Computed values

Formula & Space group & Case & Theory & Remark & Result & observed \\
\hline
intermetallic Zn$_3$Sc$_2$Os & P4/mmm & using the Mg$_3$Sc$_2$Os cell parameters & r2SCAN meta-GGA & - & lowest zone-center optical phonon frequency (negative if imaginary) 21.10 cm^-1 & - \\
intermetallic TiAl$_2$ & P6$_2$22 & - & DFT (PBEsol) & - & lowest zone-center optical phonon frequency (negative if imaginary) -100.3 cm^-1 & - \\
HfNi2Si2 & I4/mmm & at 10 GPa & WC & - & lowest zone-center optical phonon frequency (negative if imaginary) 157.4 cm^-1 & - \\
SrCuGe & P63/mmc & - & PET-MAD-S 1.6 (machine-learned potential) & - & lowest zone-center optical phonon frequency (negative if imaginary) 71.75 cm^-1 & - \\
intermetallic SrMgLa$_2$ & Fm$\bar{3}$m & - & DFT (PBEsol) & - & lowest zone-center optical phonon frequency (negative if imaginary) 88.83 cm^-1; electron-phonon coupling parameter 0.822; conduction-electron mean free path at room temperature 1.731 nm & - \\
barium hafnium lead oxide Ba$_3$Hf$_2$PbO$_9$ & P$\bar{3}$m1 & - & SevenNet-0 (machine-learned potential) & - & lowest zone-center optical phonon frequency (negative if imaginary) 77.15 cm^-1 & - \\
hafnium titanium arsenide Hf$_2$Ti$_2$As & P$\bar{3}$m1 & - & HSEsol & - & lowest zone-center optical phonon frequency (negative if imaginary) 82.17 cm^-1 & - \\
cesium copper fluoride Cs$_3$CuF$_6$ & P$\bar{1}$ & at 4 GPa & DFT (PBEsol) & - & lowest zone-center optical phonon frequency (negative if imaginary) 46.56 cm^-1 & - \\
intermetallic NbPt$_2$Ni & I$\bar{4}$m2 & - & DFT (PBEsol) & - & lowest zone-center optical phonon frequency (negative if imaginary) 131.1 cm^-1; ρ$_{ph}$(300 K) in the ab plane 17.02 micro-ohm cm; phonon-limited resistivity along the c axis at room temperature 17.76 micro-ohm cm; electron-phonon coupling parameter 0.303; conduction-electron mean free path at room temperature 8.451 nm & - \\
Hg5S2Se3 & R3m & - & DFT (PBEsol) & - & lowest zone-center optical phonon frequency (negative if imaginary) 17.36 cm^-1 & - \\
CdBeGe$_2$As$_4$ & I$\bar{4}$ & - & PET-OMat-S (machine-learned potential) & - & lowest zone-center optical phonon frequency (negative if imaginary) 64.80 cm^-1; average κ$_L$ at room temperature 11.21 W/m·K; basal-plane (⊥ c) lattice thermal conductivity at room temperature 12.06 W/m·K; lattice contribution to the c-axis thermal conductivity at room temperature 9.508 W/m·K; orientation-averaged phonon thermal conductivity at room temperature for isotopically pure material 11.56 W/m·K & - \\
Ba2HfS2Se2 & I4/mmm & +2.4% biaxial strain in the (001) plane, other dimensions held & SG4 & - & lowest zone-center optical phonon frequency (negative if imaginary) 46.31 cm^-1 & - \\
TiSe$_2$I$_2$ & C2/m & using the ZrSe$_2$I$_2$ cell parameters & r²SCAN+D3(BJ) & - & lowest zone-center optical phonon frequency (negative if imaginary) 45.35 cm^-1 & - \\
Ge2N2O & Cmc21 & +1.6% biaxial strain in the (001) plane, other dimensions held & DFT (PBEsol) & - & lowest zone-center optical phonon frequency (negative if imaginary) 137.4 cm^-1; mean clamped-ion dielectric constant 4.164; direction-averaged n(0) 2.041 & Ge2N2O (phase not stated): refractive index 1.8 (film, GeO2 layer nitrided by long ammonia anneal) \\
intermetallic V$_5$Mo & C2/m & - & HSE06 hybrid DFT & doubtful: it relaxed to a cell whose proportions differ from the given one's by over 8% & lowest zone-center optical phonon frequency (negative if imaginary) 184.9 cm^-1 & - \\
gallium aluminum nitride GaAl$_4$N$_5$ & I4/m & - & PET-OMat-S+D3(BJ) (machine-learned potential) & - & lowest zone-center optical phonon frequency (negative if imaginary) 232.3 cm^-1; average κ$_L$ at room temperature 27.93 W/m·K; basal-plane (⊥ c) lattice thermal conductivity at room temperature 26.35 W/m·K; lattice contribution to the c-axis thermal conductivity at room temperature 31.11 W/m·K; orientation-averaged phonon thermal conductivity at room temperature for isotopically pure material 28.14 W/m·K & - \\
MgHg3SeTe3 & R3m & - & DFT (PBEsol) & - & lowest zone-center optical phonon frequency (negative if imaginary) 16.50 cm^-1 & - \\
CuCs$_5$SbAs & R3m & - & r2SCAN meta-GGA & - & lowest zone-center optical phonon frequency (negative if imaginary) 29.52 cm^-1 & - \\
intermetallic Ta$_2$W$_4$Mo & R$\bar{3}$m & uniaxial strain ∥ [0001]: +1.6% & DFT (PBEsol) & - & lowest zone-center optical phonon frequency (negative if imaginary) 130.3 cm^-1 & - \\
molybdenum aluminum gallium antimonide Mo$_3$AlGa$_2$Sb$_3$ & Fmm2 & - & PET-OMAD-S (machine-learned potential) & - & lowest zone-center optical phonon frequency (negative if imaginary) 104.4 cm^-1 & - \\
aluminum antimonide AlSb & P6$_3$/mmc & under biaxial strain of +2% in the (0001) plane, other dimensions fixed & DFT-LDA & - & lowest zone-center optical phonon frequency (negative if imaginary) 98.81 cm^-1 & - \\
Hf4AgZn & P4/mmm & - & DFT (PBEsol) & - & lowest zone-center optical phonon frequency (negative if imaginary) 63.97 cm^-1; ρ$_{ph}$(300 K) in the ab plane 40.20 micro-ohm cm; phonon-limited resistivity along the c axis at room temperature 62.51 micro-ohm cm; electron-phonon coupling parameter 0.406; conduction-electron mean free path at room temperature 4.390 nm & - \\
silver copper aluminum telluride AgCuAl$_2$Te$_4$ & I$\bar{4}$2m & - & DFT (PBEsol) & - & lowest zone-center optical phonon frequency (negative if imaginary) 45.75 cm^-1 & - \\
intermetallic ScCuSn & P6$_3$mc & - & HSE06 hybrid DFT & - & lowest zone-center optical phonon frequency (negative if imaginary) 98.25 cm^-1 & - \\